Simulation summary

DFT (PBEsol) predicts that the (10-10) surface of Ag2IrY3 (P-3m1) (4.3 Å thick film) has a surface energy of 1.28 J m-2.
PET-MAD-S 1.6 (machine-learned potential) gives Si substituting for P in Al2PBi (I-42d) (1 in 8) a substitution energy of 1.68 eV.
DFT (PBEsol) gives CoGaZr4 (I422) a mean atomic volume of 18.5 A^3/atom.
HSE06 hybrid DFT predicts that a (100) slab of BiIn2Sr (approximately 10 Å thick, indexed in the unit cell of the ordered structure) has a calculated band-gap energy of 0.00 eV.
BEEF-vdW gives a neutral vacant niobium site (VNb) in Cl6K2Nb (P4/mnc) (36-atom supercell, referenced to the pure elements) (remark: doubtful: it includes the strain energy of another functional's geometry) a defect formation energy of 5.15 eV.
SevenNet-0 (machine-learned potential) gives BaCu2Ni (R3m) (remark: without LO-TO splitting) a highest phonon wavenumber at q = 0 (without LO–TO splitting) of 221 1/cm.
HSE12 predicts that Sb substituting for Ag in delafossite AgInO2 (R-3m) (1 in 7) (remark: doubtful) has a calculated maximum bandgap in the neighbourhood of the Fermi energy of 1.067 eV. In experiments on undoped AgInO2 (α, delafossite, R-3m), the band gap is 1.9 eV.
v2-sregTM predicts that a (001) film of Mg2YNi (about 12 Å thick (on the ordered crystal's own axes), with In for the outermost Mg) has a work function φ of 4.03 eV.